Compound  Space group  Case  Method  Result
Bi2O5Sr2  P21/m  germanium replacing bismuth (site 2 of 2), 1 out of 8  optPBE-vdW  theoretical energy of the lowest unoccupied state relative to the highest occupied state 0.633 eV
ordered Ga0.2Al0.8P0.4As0.6  R3m  -  DFT (LDA)  theoretical maximum bandgap in the neighbourhood of the Fermi energy 1.156 eV; theoretical energy of the lowest unoccupied state relative to the highest occupied state 1.156 eV